Relaxed structures from a DFT study of interstitial O near the interface of amorphous HfO2 on amorphous Al2O3

They can include metastable forms and reference structures, such as a clean host or a free molecule. Learned potentials proposed many of the starting structures, and made any amorphous part.

A periodic cell (Al52Hf40O159, charge -1, net moment 1 μB), relaxed in r2SCAN:
251
Lattice="11 0 0 0 11 0 0 0 23.3476" pbc="T T T"
O 0.784 4.511 0.137
Hf 0.084 6.548 0.234
Hf 1.218 9.484 0.338
O 2.441 0.157 0.529
Hf 4.729 2.315 0.452
O 9.698 3.084 0.496
O 3.789 5.442 0.515
O 7.15 7.248 0.625
Hf 8.196 1.849 0.804
Hf 4.535 9.978 0.934
O 10.091 8.241 1.145
Hf 8.091 8.932 1.062
O 1.78 7.583 1.15
O 4.449 7.822 1.308
O 8.617 10.984 1.466
O 7.507 4.965 1.566
O 1.012 1.936 1.673
O 6.337 9.818 1.764
Hf 5.371 5.839 1.865
O 4.412 1.192 2.025
O 5.092 3.782 1.97
O 10.224 5.665 2.015
Hf 0.087 3.772 2.145
O 0.938 9.803 2.366
O 7.065 1.762 2.628
O 3.484 9.953 2.622
Hf 2.367 0.731 2.761
O 1.656 4.408 3.043
Hf 2.9 8.029 3.056
Hf 10.672 8.287 3.157
O 8.445 9.014 3.154
Hf 8.434 5.263 3.307
O 3.906 6.312 3.324
Hf 7.395 10.878 3.333
O 9.55 3.483 3.515
O 6.622 6.481 3.471
Hf 5.273 2.659 3.686
O 1.213 7.146 3.705
O 3.451 1.872 4.141
O 9.406 6.946 4.208
O 7.1 4.004 4.325
O 1.233 0.884 4.426
O 8.921 0.57 4.497
O 4.491 4.263 4.632
Hf 2.56 5.215 4.61
Hf 7.426 7.94 4.742
O 6.35 9.784 4.716
O 3.182 8.629 4.925
O 10.761 9.163 4.957
Hf 8.356 2.534 5.064
O 6.401 1.649 5.218
Hf 10.732 0.127 5.468
O 1.861 3.57 5.585
Hf 5.663 5.58 5.713
O 7.674 6.094 5.833
O 5.692 7.627 5.835
Hf 4.597 9.349 6.03
O 4.157 0.345 6.085
Hf 2.581 1.676 6.106
O 1.268 6.085 6.083
Hf 10.45 7.204 6.128
O 10.216 2.104 6.185
O 9.988 5.115 6.165
O 8.557 8.63 6.218
O 3.744 5.945 6.44
O 1.375 0.063 6.811
O 8.029 3.214 6.917
Hf 0.59 4.19 7.047
O 4.283 2.925 7.07
Hf 5.603 1.345 7.251
O 0.848 8.226 7.355
O 9.854 10.653 7.362
O 7.67 0.883 7.594
O 6.186 5.054 7.604
Hf 8.349 5.117 7.553
Hf 7.878 9.889 7.563
Hf 2.521 6.976 7.692
O 5.83 10.19 7.671
O 1.532 2.472 7.829
O 3.636 8.755 7.842
O 9.493 6.938 7.882
Hf 9.379 1.85 8.116
O 10.023 3.834 8.428
Hf 0.598 9.986 8.354
O 1.411 5.404 8.474
O 3.806 0.883 8.606
Hf 4.749 4.102 8.729
O 5.936 2.491 9.038
O 4.006 6.007 9.221
O 10.877 0.835 9.347
O 8.37 9.299 9.333
Hf 4.242 10.058 9.411
Hf 2.169 1.744 9.613
O 8.357 5.449 9.628
O 2.077 10.405 9.708
O 3.016 3.639 9.769
Hf 9.421 7.356 9.856
O 5.728 8.53 9.921
O 10.938 8.768 9.922
O 8.752 2.272 10.028
O 2.18 7.371 10.043
O 5.829 0.037 10.398
Hf 1.917 5.33 10.433
O 0.638 3.708 10.53
Hf 9.548 4.056 10.597
Hf 4.446 7.266 10.76
O 10.681 6.108 10.877
Hf 5.608 2.03 11.001
Hf 7.179 9.638 11.012
O 5.331 4.05 11.094
O 3.703 1.509 11.203
O 3.6 9.078 11.216
Hf 10.17 0.773 11.291
O 8.201 7.788 11.344
Hf 1.473 8.937 11.361
O 1.262 1.386 11.5
O 8.269 0.209 11.773
O 3.319 5.949 12.042
O 5.892 6.603 12.076
O 10.949 10.093 12.138
O 10.122 2.579 12.162
Al 0.808 3.106 12.217
O 9.115 4.851 12.512
Al 5.131 5.036 12.646
Al 2.729 1.124 12.661
Al 10.479 6.158 12.737
O 6.537 1.934 12.774
O 1 7.438 12.769
O 0.892 4.84 12.92
Al 7.377 7.35 12.898
O 6.795 9.128 12.922
O 2.104 10.419 13.206
Al 8.135 1.15 13.406
O 2.066 2.662 13.374
Al 2.481 6.685 13.522
O 4.251 0.579 13.579
O 9.01 6.994 13.73
O 9.835 0.624 13.755
O 3.981 4.022 13.814
O 6.549 4.476 13.791
Al 0.339 10.601 13.925
Al 8.269 4.306 13.998
O 3.429 8.165 13.99
Al 5.657 1.375 14.23
Al 3.569 9.995 14.244
O 8.61 2.636 14.369
O 4.66 5.883 14.359
O 7.028 0.292 14.584
Al 1.778 4.038 14.575
O 6.689 7.458 14.717
Al 6.849 9.505 14.677
Al 10.288 2.054 14.917
O 0.878 1.079 14.974
O 2.114 5.809 15.042
Al 4.84 7.546 14.962
Al 5.316 4.326 15.112
O 10.966 3.777 15.19
O 10.89 9.538 15.241
O 5.125 9.452 15.254
Al 8.415 7.234 15.544
O 5.366 2.519 15.551
O 8.294 9.127 15.643
O 8.511 5.111 15.656
O 3.16 10.83 15.781
O 2.485 3.142 15.988
Al 2.227 1.314 16.053
O 10.103 6.958 16.201
O 9.745 1.184 16.369
Al 10.376 5.1 16.357
Al 9.353 10.375 16.378
Al 0.094 8.373 16.533
O 4.269 7.201 16.615
O 5.845 4.805 16.829
Al 2.425 6.232 16.794
Al 4.375 10.231 16.999
O 1.673 7.859 17.173
Al 5.646 2.252 17.3
Al 7.658 4.824 17.27
O 0.868 5.395 17.294
O 7.458 6.941 17.328
O 7.339 2.865 17.462
O 5.432 0.557 17.617
Al 8.612 1.661 17.582
O 8.065 10.992 17.614
Al 5.701 7.462 17.653
O 10.38 9.629 17.652
O 2.564 1.512 17.76
Al 2.589 3.354 17.774
O 9.669 4.403 17.898
O 3.267 5.105 17.937
O 5.573 9.174 17.859
O 3.003 10.027 18.196
O 4.486 3.079 18.452
Al 4.98 4.895 18.452
Al 6.764 10.311 18.567
Al 2.158 8.616 18.686
O 1.217 3.481 18.947
Al 0.231 4.989 18.967
O 7.669 5.124 19.065
O 5.407 6.536 19.1
O 9.255 2.032 19.158
Al 8.031 6.994 19.204
Al 10.729 10.331 19.237
Al 2.738 0.47 19.252
O 7.586 8.874 19.393
O 0.902 0.586 19.544
Al 8.852 3.829 19.537
O 9.737 6.971 19.492
O 0.75 8.971 19.699
O 1.141 6.229 19.926
O 3.12 7.877 19.927
O 6.749 0.397 20.107
Al 1.029 2.252 20.194
O 2.783 1.946 20.317
O 5.379 4.429 20.27
Al 4.006 3.179 20.386
Al 0.038 7.539 20.448
O 9.49 10.742 20.398
Al 8.312 1.256 20.512
O 10.293 4.24 20.519
O 3.844 10.612 20.52
Al 2.724 6.276 20.746
O 7.859 3.018 20.812
Al 5.79 6.098 20.938
O 7.306 7.021 20.964
O 3.007 4.505 21.112
Al 7.285 8.766 21.127
Al 4.035 8.857 21.129
Al 5.33 0.304 21.262
O 5.111 2.237 21.418
Al 6.426 3.488 21.618
O 5.7 9.374 21.58
O 4.379 6.951 21.697
O 0.505 2.403 21.902
Al 9.571 10.625 22.143
O 0.105 8.079 22.165
O 8.521 1.024 22.306
Al 10.406 3.874 22.322
O 6.46 5.103 22.365
O 1.978 6.341 22.397
O 8.407 9.31 22.414
O 9.478 5.544 22.714
O 3.144 8.955 22.758
Al 2.537 4.559 22.886
O 0.103 10.948 22.905
O 5.196 0.418 23.044
O 2.857 2.799 23.235
Al 1.378 1.55 23.28
O 6.659 2.743 23.294
Al 7.809 5.733 23.314
Al 3.344 7.145 23.343

A periodic cell (Al52Hf40O159, charge -1, net moment 1 μB), relaxed in r2SCAN:
251
Lattice="11 0 0 0 11 0 0 0 23.3476" pbc="T T T"
Al 3.327 7.169 0.007
O 0.777 4.526 0.148
Hf 0.062 6.561 0.259
Hf 1.217 9.511 0.316
Hf 4.721 2.318 0.447
O 2.444 0.178 0.507
O 9.694 3.083 0.504
O 3.776 5.46 0.518
O 7.113 7.261 0.635
Hf 8.188 1.85 0.809
Hf 4.523 10.003 0.955
Hf 8.058 8.954 1.09
O 1.761 7.619 1.152
O 10.029 8.211 1.154
O 4.435 7.837 1.317
O 8.605 10.986 1.468
O 7.495 4.971 1.574
O 1.017 1.949 1.666
Hf 5.371 5.838 1.847
O 6.312 9.841 1.806
O 4.409 1.162 2.003
O 5.078 3.773 1.964
O 10.199 5.629 2.007
Hf 0.087 3.771 2.153
O 0.873 9.88 2.318
O 7.05 1.767 2.592
O 3.431 9.94 2.627
Hf 2.365 0.737 2.746
O 1.652 4.424 3.049
Hf 2.89 8.001 3.055
Hf 10.651 8.383 3.139
O 8.428 9.047 3.17
Hf 8.436 5.254 3.318
O 3.899 6.283 3.308
Hf 7.369 10.908 3.386
O 9.548 3.465 3.512
O 6.606 6.461 3.473
Hf 5.304 2.64 3.67
O 1.157 7.216 3.671
O 3.497 1.83 4.134
O 9.402 6.959 4.154
O 7.095 3.962 4.33
O 1.257 0.884 4.413
O 8.967 0.576 4.466
O 4.512 4.232 4.625
Hf 2.611 5.165 4.616
Hf 7.44 7.922 4.722
O 6.353 9.745 4.733
O 3.192 8.547 4.935
O 10.735 9.19 4.953
O 6.466 1.534 5.121
Hf 8.387 2.515 5.053
Hf 10.769 0.132 5.461
O 1.916 3.507 5.556
Hf 5.684 5.549 5.693
O 7.723 6.045 5.767
O 5.739 7.58 5.847
O 1.265 6.048 6.003
Hf 10.455 7.151 6.048
Hf 4.618 9.271 6.025
O 4.184 0.257 6.074
Hf 2.648 1.632 6.098
O 10.016 5.038 6.092
O 10.278 2.097 6.182
O 8.577 8.574 6.213
O 3.774 5.918 6.441
O 1.415 0.015 6.784
O 8.064 3.149 6.917
O 4.362 2.812 7.038
Hf 0.62 4.087 6.989
Hf 5.623 1.234 7.234
O 0.836 8.225 7.246
O 9.875 10.64 7.373
O 7.695 0.805 7.537
Hf 8.405 5.079 7.489
O 6.25 5.013 7.556
Hf 2.432 6.976 7.61
Hf 7.905 9.817 7.562
O 5.87 10.054 7.685
O 1.61 2.39 7.816
O 9.581 6.864 7.837
O 3.666 8.662 7.817
Hf 9.4 1.782 8.09
O 1.617 5.216 8.312
Hf 0.62 9.957 8.321
O 10.071 3.79 8.409
O 3.902 0.724 8.651
Hf 4.917 4.053 8.77
O 6.008 2.331 8.977
O 10.967 0.812 9.344
O 8.346 9.191 9.338
Hf 4.288 9.838 9.413
O 8.364 5.433 9.543
O 4.186 5.887 9.542
Hf 2.261 1.63 9.589
O 3.199 3.477 9.682
O 1.948 7.249 9.745
O 2.091 10.338 9.685
Hf 9.412 7.288 9.841
O 10.893 8.738 9.857
O 8.854 2.183 9.992
O 5.806 8.428 10.129
Hf 2.239 5.281 10.259
O 5.876 10.88 10.427
Hf 9.62 4.031 10.524
O 0.809 3.833 10.552
Hf 5.67 1.812 10.914
O 5.661 3.918 10.854
O 10.502 6.034 10.998
O 3.491 8.862 11.073
Hf 7.309 9.581 11.091
O 3.77 1.467 11.223
Hf 4.691 7.147 11.194
Hf 1.441 8.803 11.238
Hf 10.23 0.826 11.283
O 1.34 1.448 11.536
O 8.44 7.839 11.482
O 8.272 0.293 11.751
O 3.099 6.029 12.027
O 6.371 6.376 12.043
O 10.225 2.662 12.102
O 8.333 4.352 12.103
Al 6.608 4.632 12.115
O 0.02 10.109 12.087
Al 0.924 3.172 12.196
Al 2.79 1.189 12.706
O 6.528 2.068 12.741
Al 10.732 6.228 12.752
O 1.035 7.452 12.803
Al 7.606 7.3 13.018
O 0.648 4.748 13.109
O 4.848 8.125 13.108
O 7.135 9.103 13.059
O 2.161 10.503 13.243
Al 8.165 1.288 13.357
O 2.272 2.885 13.354
O 4.318 0.615 13.607
O 9.11 6.291 13.587
O 9.864 0.696 13.694
Al 2.604 6.639 13.656
O 6.62 4.517 13.914
Al 0.386 10.647 13.873
Al 8.415 4.495 14.032
Al 5.668 1.511 14.217
O 8.679 2.76 14.329
Al 3.597 10.005 14.271
O 3.14 8.209 14.37
O 4.346 5.801 14.454
O 7.057 0.438 14.566
Al 1.538 4.067 14.672
Al 6.87 9.658 14.711
O 6.822 7.278 14.768
O 0.897 1.19 14.914
Al 10.267 2.082 14.931
Al 4.878 7.514 14.878
Al 5.377 4.579 15.145
O 1.912 5.808 15.09
O 10.855 9.619 15.217
O 5.185 9.486 15.305
O 5.248 2.735 15.449
O 10.865 3.78 15.37
O 8.251 9.16 15.705
O 8.477 5.16 15.824
O 3.17 10.891 15.778
Al 8.243 7.288 15.916
Al 2.233 1.367 16.039
O 2.446 3.207 15.986
O 10.017 7.057 16.224
O 9.707 1.195 16.356
Al 9.357 10.402 16.387
Al 10.306 5.173 16.452
Al 0.097 8.434 16.501
O 4.322 7.256 16.618
Al 2.37 6.273 16.795
O 5.875 4.867 16.888
Al 4.378 10.289 16.995
Al 5.563 2.349 17.213
O 1.657 7.912 17.167
Al 7.655 4.675 17.348
O 7.297 2.845 17.402
O 0.795 5.494 17.363
O 5.408 0.658 17.486
O 7.382 7.123 17.49
Al 8.578 1.659 17.589
O 10.396 9.674 17.647
O 8.062 10.99 17.641
Al 5.619 7.569 17.747
O 2.534 1.563 17.752
Al 2.568 3.4 17.778
O 3.232 5.161 17.921
O 9.652 4.4 17.977
O 5.519 9.277 17.992
O 2.974 10.076 18.185
O 4.451 3.143 18.432
Al 4.941 4.962 18.463
Al 6.799 10.319 18.639
Al 2.137 8.664 18.687
O 1.209 3.53 18.961
Al 0.214 5.029 19.024
O 7.651 5.135 19.09
Al 2.717 0.511 19.242
O 9.196 2.064 19.162
O 5.346 6.578 19.159
Al 10.718 10.369 19.246
Al 8.007 7.018 19.271
O 0.884 0.632 19.542
O 9.716 6.972 19.538
O 7.607 8.913 19.476
Al 8.858 3.86 19.602
O 0.726 9.004 19.708
O 3.094 7.92 19.932
O 1.125 6.269 19.965
O 6.722 0.449 20.105
Al 1.026 2.293 20.204
O 2.778 1.982 20.307
O 5.376 4.446 20.275
Al 3.998 3.213 20.391
O 9.478 10.779 20.405
Al 8.293 1.283 20.533
Al 0.023 7.577 20.473
O 3.82 10.648 20.521
O 10.304 4.257 20.56
Al 2.709 6.317 20.767
O 7.866 3.052 20.864
Al 5.75 6.112 20.971
O 7.273 7.026 21
O 3.001 4.54 21.113
Al 4.011 8.895 21.132
Al 7.26 8.77 21.188
Al 5.307 0.331 21.265
O 5.094 2.262 21.426
Al 6.412 3.508 21.641
O 5.677 9.399 21.579
O 4.348 6.979 21.71
O 0.505 2.424 21.91
O 0.096 8.115 22.188
Al 9.556 10.636 22.152
O 8.494 1.024 22.313
Al 10.402 3.886 22.355
O 6.422 5.121 22.398
O 1.96 6.362 22.416
O 8.396 9.322 22.44
O 9.46 5.561 22.724
O 3.135 8.978 22.762
Al 2.526 4.581 22.891
O 0.095 10.973 22.891
O 5.197 0.425 23.043
O 2.853 2.82 23.228
Al 1.377 1.569 23.276
O 6.649 2.752 23.299
Al 7.793 5.75 23.329

A periodic cell (Al52Hf40O159, charge -1, net moment 1 μB), relaxed in r2SCAN:
251
Lattice="11 0 0 0 11 0 0 0 23.3476" pbc="T T T"
Al 3.322 7.152 -0.001
O 0.78 4.503 0.151
Hf 0.068 6.538 0.223
Hf 1.196 9.474 0.337
Hf 4.717 2.312 0.438
O 9.7 3.069 0.514
O 3.775 5.441 0.507
O 2.434 0.14 0.556
O 7.128 7.237 0.65
Hf 8.185 1.843 0.811
Hf 4.503 9.988 0.954
O 1.766 7.574 1.149
O 10.059 8.21 1.13
Hf 8.071 8.933 1.06
O 4.425 7.821 1.316
O 8.604 10.973 1.469
O 7.507 4.936 1.568
O 1.004 1.917 1.688
Hf 5.357 5.819 1.838
O 6.318 9.826 1.754
O 4.404 1.177 2.023
O 5.077 3.765 1.958
O 10.217 5.641 2.02
Hf 0.08 3.752 2.146
O 0.909 9.773 2.366
O 7.056 1.746 2.605
O 3.472 9.925 2.675
Hf 2.353 0.707 2.785
O 1.657 4.348 3.054
Hf 2.88 7.982 3.051
Hf 10.656 8.238 3.129
O 8.423 8.988 3.144
Hf 8.417 5.219 3.316
O 3.888 6.259 3.302
Hf 7.369 10.865 3.34
O 9.542 3.448 3.528
O 6.594 6.413 3.471
Hf 5.254 2.611 3.649
O 1.185 7.099 3.659
O 3.437 1.842 4.149
O 9.389 6.903 4.191
O 7.07 3.933 4.321
O 1.232 0.818 4.45
O 8.942 0.522 4.47
O 4.476 4.203 4.614
Hf 2.564 5.148 4.606
Hf 7.416 7.892 4.699
O 6.305 9.701 4.658
O 10.747 9.092 4.943
Hf 8.36 2.472 5.034
O 3.137 8.458 4.97
O 6.418 1.514 5.115
Hf 10.731 0.041 5.471
O 1.838 3.504 5.62
Hf 5.672 5.506 5.662
O 7.699 6.007 5.778
O 5.701 7.535 5.803
O 4.11 0.208 5.998
O 1.274 6.068 6.023
Hf 4.6 9.244 5.97
Hf 2.588 1.629 6.149
Hf 10.459 7.164 6.107
O 10.21 2.024 6.222
O 10.03 5.049 6.196
O 8.516 8.553 6.196
O 3.755 5.855 6.429
O 1.367 0.005 6.853
O 8.03 3.167 6.873
O 4.247 2.753 7.008
Hf 5.585 1.173 7.104
Hf 0.602 4.081 7.099
O 0.839 8.222 7.321
O 9.869 10.502 7.314
O 7.682 0.761 7.487
Hf 8.368 5.082 7.498
O 6.189 5.003 7.564
Hf 2.494 6.962 7.561
Hf 7.923 9.772 7.59
O 5.867 10.024 7.609
O 3.666 8.663 7.806
O 1.571 2.375 7.946
O 9.529 6.923 7.868
Hf 9.322 1.795 8.088
O 1.43 5.391 8.395
Hf 0.612 9.953 8.386
O 10.005 3.74 8.475
O 3.894 0.643 8.557
O 5.958 2.313 8.748
Hf 4.878 4.007 8.749
O 4.021 6.022 9.332
O 10.563 0.631 9.366
O 8.443 9.23 9.395
Hf 4.326 9.846 9.379
O 8.31 5.515 9.531
Hf 2.491 1.642 9.708
O 3.092 3.66 9.697
O 2.091 10.383 9.785
O 8.354 2.391 9.889
Hf 9.373 7.319 9.879
O 1.948 7.431 9.865
O 5.866 8.397 10.012
O 0.039 8.604 9.995
Hf 2.063 5.293 10.307
O 5.932 10.927 10.309
Hf 6.476 1.863 10.619
O 0.625 3.976 10.641
Hf 9.429 4.125 10.604
O 5.812 3.909 10.659
Hf 4.713 7.028 10.941
O 4.035 1.724 11.053
O 10.403 6.091 11.081
O 3.672 8.816 11.128
Hf 7.259 9.571 11.088
Hf 10.305 0.686 11.335
O 1.25 1.534 11.381
O 8.281 7.798 11.493
Hf 1.593 8.936 11.519
O 8.243 0.326 11.661
O 3.157 6.015 11.941
O 10.007 2.581 11.972
O 6.114 6.273 12.145
Al 0.72 3.142 12.189
O 8.196 4.484 12.152
O 10.971 10.035 12.184
Al 6.324 4.348 12.365
O 6.824 2.27 12.612
Al 3.595 2.212 12.68
Al 10.692 6.289 12.831
O 1.121 7.385 12.832
Al 7.439 7.214 13
O 6.81 9.069 12.99
O 2.157 3.108 13.243
O 0.332 4.691 13.213
Al 8.316 1.442 13.319
O 4.793 3.387 13.298
O 2.105 10.139 13.259
O 4.342 0.774 13.534
Al 2.816 6.634 13.625
O 9.944 0.733 13.691
O 9.052 6.418 13.658
O 3.696 8.202 13.899
Al 0.474 10.664 13.945
Al 5.739 1.775 14.054
O 6.722 4.61 14.128
Al 8.459 4.585 14.067
Al 3.662 10.115 14.154
O 8.831 2.859 14.349
O 7.092 0.562 14.394
O 4.36 5.849 14.457
Al 6.869 9.806 14.619
Al 1.491 4.158 14.675
O 6.769 7.292 14.753
O 0.972 1.23 14.89
Al 10.348 2.116 15.014
Al 5.203 4.374 14.972
O 1.94 5.894 15.033
Al 4.954 7.485 14.98
O 5.233 9.573 15.274
O 10.86 9.664 15.269
O 10.956 3.763 15.546
O 5.332 2.608 15.588
O 8.245 9.212 15.578
O 3.221 10.915 15.708
Al 8.256 7.317 15.849
O 2.565 3.275 15.894
O 8.547 5.188 15.892
Al 2.344 1.424 15.96
O 10.021 7.099 16.249
O 9.734 1.191 16.371
Al 9.345 10.405 16.375
Al 10.321 5.2 16.535
Al 0.091 8.463 16.539
O 4.265 7.324 16.628
O 5.792 4.87 16.848
Al 2.397 6.317 16.778
Al 4.395 10.308 16.957
O 1.673 7.957 17.149
Al 5.607 2.315 17.297
Al 7.526 4.717 17.277
O 0.854 5.545 17.359
O 7.361 7.164 17.433
O 7.327 2.876 17.452
O 8.025 0.013 17.594
O 5.416 0.633 17.649
Al 8.597 1.67 17.594
O 2.579 1.6 17.683
Al 2.615 3.43 17.726
O 10.344 9.675 17.672
Al 5.61 7.58 17.75
O 3.246 5.186 17.903
O 5.497 9.275 17.957
O 9.8 4.417 18.069
O 2.977 10.109 18.138
Al 4.941 4.967 18.444
O 4.455 3.151 18.457
Al 6.734 10.379 18.606
Al 2.164 8.697 18.674
O 1.302 3.534 18.958
Al 0.294 4.999 19.018
O 7.687 5.168 19.012
O 5.346 6.581 19.148
Al 2.738 0.538 19.193
O 9.218 2.063 19.165
Al 7.998 7.058 19.228
Al 10.73 10.391 19.24
O 7.551 8.951 19.442
O 0.899 0.662 19.487
Al 8.896 3.889 19.571
O 9.686 7.08 19.56
O 0.757 9.036 19.701
O 3.104 7.925 19.918
O 1.121 6.284 19.965
O 6.735 0.465 20.13
Al 1.049 2.301 20.201
O 2.799 1.966 20.305
O 5.399 4.454 20.271
Al 4.008 3.214 20.372
O 9.499 10.793 20.409
Al 8.307 1.303 20.534
Al 0.032 7.61 20.455
O 3.829 10.641 20.496
O 10.355 4.227 20.575
Al 2.713 6.319 20.756
O 7.891 3.086 20.853
Al 5.753 6.119 20.964
O 7.263 7.042 20.972
O 3.009 4.535 21.104
Al 4.008 8.901 21.129
Al 7.252 8.79 21.155
Al 5.302 0.336 21.261
O 5.099 2.272 21.428
Al 6.423 3.515 21.629
O 5.671 9.402 21.6
O 4.341 6.974 21.705
O 0.521 2.387 21.917
Al 9.562 10.639 22.149
O 0.121 8.114 22.182
O 8.507 1.034 22.316
Al 10.414 3.85 22.351
O 6.423 5.126 22.4
O 1.956 6.339 22.406
O 8.399 9.321 22.419
O 9.462 5.539 22.724
O 3.121 8.966 22.764
Al 2.526 4.559 22.877
O 0.091 10.957 22.922
O 5.154 0.424 23.042
O 2.845 2.798 23.233
Al 1.374 1.533 23.297
O 6.652 2.745 23.295
Al 7.799 5.729 23.331
